- Mo2SSe3 [P-3m1], ordered P-3m1 structure with 5% unlike-atom pairs: DFT-LDA (remark: doubtful: it includes the strain energy of another functional's geometry) energy of formation -0.81 eV/atom